A Ga atom (bonded to 5 O at 1.79 to 2.28 Å) in amorphous Ga-Zn-O with Ga:Zn = 5:1 (quenched structure 5, no defects) was studied in HSE06 on r²SCAN geometries (remark: such values missed their lab check; a learned potential made the glass), where its quadrupole coupling C_Q of ⁷¹Ga equals -19.7 MHz.

A Ga atom (bonded to 5 O; 2.94 Å from the defect) at an O vacancy holding two H (charge 0; as two H on metals; the missing O was bonded to 3 Ga; nearest metals Ga at 1.9 Å, Ga at 2.2 Å, Ga at 2.6 Å, Ga at 2.7 Å and Ga at 2.9 Å) in am-Ga2O3 was studied in LAK on r²SCAN geometries (remark: such values missed their lab check; a learned potential made the glass), where its quadrupole coupling C_Q of ⁷¹Ga equals 16.4 MHz.

Within r2SCAN, a Ga atom (bonded to 5 O; 3.55 Å from the defect) at an O vacancy (charge 0; the missing O was bonded to 1 In and 2 Ga; nearest metals Ga at 1.5 Å, Ga at 1.7 Å, In at 2.2 Å, Ga at 3.5 Å and Ga at 3.6 Å) in amorphous In-Ga-O with In:Ga = 1:5 (remark: such values missed their lab check; a learned potential made the glass) is found to have a quadrupole coupling C_Q of ⁷¹Ga of 15.6 MHz and a field-gradient asymmetry η of 0.51.